Simulation summary

With PBEsol, we obtain for Ta2RuFe3 (P63/mmc) a DOS within ~0.4 eV of E_F of 1.218 states/eV per atom, a spin polarisation near the Fermi level of -3.45 % and a maximum spin magnetic moment on a single atom of 0.493 Bohr magnetons.
With r2SCAN, we obtain for Ag4Au3Mg2 (C2/m) a DOS within ~0.4 eV of E_F of 0.248 states/eV per atom.
Calculations on NbIr (Pmma) with r²SCAN-L (remark: doubtful: the average over energy may be far from the value at the Fermi level itself, and can even change the other way) yield a DOS within ~0.4 eV of E_F of 0.863 states/eV per atom.
Calculations on a neutral selenium interstitial (Se_i) in W2Ta2Se7Te (Pm) (supercell size: 24 atoms) with optB88-vdW yield a DOS within ~0.4 eV of E_F of 0.356 states/eV per atom.
With PBEsol, we obtain for tellurium-site chlorine (Cl_Te) in a sheet of Sc2PTe2 (7.14% Cl-doped) a DOS within ~0.4 eV of E_F of 0.442 states/eV per atom.
With r²SCAN+SOC, we obtain for a neutral vacancy on the silicon sublattice (V_Si) (site 8 of 8) in Si2CGe (Cm) (supercell size: 48 atoms) a DOS within ~0.4 eV of E_F of 0.140 states/eV per atom.
Calculations on AlNb4C2P (P-6m2) with HSE06 (remark: doubtful: the cell isn't fully relaxed) yield a DOS within ~0.4 eV of E_F of 0.306 states/eV per atom.
Calculations on a neutral iridium-on-lanthanum antisite (Ir_La) (site 3 of 3) in Ir3La7 (P6_3mc) (supercell size: 40 atoms) with r²SCAN+SOC yield a DOS within ~0.4 eV of E_F of 0.940 states/eV per atom.
With PBEsol, we obtain for CrMoW2C4 (P-62m) a DOS within ~0.4 eV of E_F of 0.341 states/eV per atom.
With BEEF-vdW, we obtain for Cl substituting for S (5-fold site) in RbUCuS3 (Cmcm) (1 in 18) a DOS within ~0.4 eV of E_F of 0.656 states/eV per atom, a spin polarisation near the Fermi level of 99.54 %, a total magnetic moment per cell of 13 Bohr magnetons and a maximum spin magnetic moment on a single atom of 2.283 Bohr magnetons.
Calculations on AlCo2Mn (Fm-3m) with HSE06 yield a DOS within ~0.4 eV of E_F of 0.442 states/eV per atom, a spin polarisation near the Fermi level of -41.22 % and a maximum spin magnetic moment on a single atom of 3.958 Bohr magnetons.
With LDA, we obtain for NbHf2C3 (P-3m1) a DOS within ~0.4 eV of E_F of 0.258 states/eV per atom.
With r2SCAN, we obtain for a neutral Au vacancy (12-fold site) in Au5AgGa (P4/mmm) (28-atom cell) a DOS within ~0.4 eV of E_F of 0.298 states/eV per atom.
With r2SCAN, we obtain for Pd2La2PAsO2 (P4mm) a DOS within ~0.4 eV of E_F of 0.379 states/eV per atom.
Calculations on PuNiGa (P31m) with PBEsol+SOC (remark: not the ground state) yield a DOS within ~0.4 eV of E_F of 1.836 states/eV per atom, a maximum spin magnetic moment on a single atom of 4.421 Bohr magnetons and a maximum absolute local orbital moment of 2.720 Bohr magnetons.
With r²SCAN+rVV10, we obtain for a neutral vacancy on the platinum sublattice (V_Pt) (next to 1 Fe, 7 Ni and 4 Pt) in Ni5Pt6Fe (Cmmm) (supercell size: 36 atoms) a DOS within ~0.4 eV of E_F of 0.819 states/eV per atom, a spin polarisation near the Fermi level of -53.58 %, a total magnetic moment per cell of 30.14 Bohr magnetons and a maximum spin magnetic moment on a single atom of 3.465 Bohr magnetons.
With PBEsol, we obtain for aluminum-site germanium (Ge_Al) (site 1 of 3) in Al10Cu4Ru (I4/mmm) (on 1 of 20 sublattice sites) a DOS within ~0.4 eV of E_F of 0.368 states/eV per atom.
Calculations on a substitutional Bi impurity at the Ir site in tetragonal IrLaNSi (P4/nmm) (1/8 substitution) with HLE17 yield a DOS within ~0.4 eV of E_F of 0.787 states/eV per atom.
Calculations on a neutral silver-on-magnesium antisite (Ag_Mg) in CuAgAuY3Mg3 (P3) (supercell size: 27 atoms) with r2SCAN yield a DOS within ~0.4 eV of E_F of 0.746 states/eV per atom.
With TM, we obtain for platinum-site copper (Cu_Pt) in AlGaPt2Sr (I-4m2) (on 1 of 10 sublattice sites) a DOS within ~0.4 eV of E_F of 0.469 states/eV per atom.
With mBEEF, we obtain for NbTiY2Si2 (P-4m2) a DOS within ~0.4 eV of E_F of 0.658 states/eV per atom, a spin polarisation near the Fermi level of 22.16 % and a maximum spin magnetic moment on a single atom of 0.232 Bohr magnetons.
Calculations on magnesium-site copper (Cu_Mg) in ZrMgSb2 (P-3m1) (on 1 of 9 sublattice sites) with PBEsol yield a DOS within ~0.4 eV of E_F of 0.362 states/eV per atom.
With optB86b-vdW, we obtain for GaCuTa4 (P4/mcc) a DOS within ~0.4 eV of E_F of 0.747 states/eV per atom.
Calculations on Sb substituting for Sn (8-fold site) in BaPtSn3 (I4mm) (1 in 15) with optB88-vdW yield a DOS within ~0.4 eV of E_F of 0.352 states/eV per atom.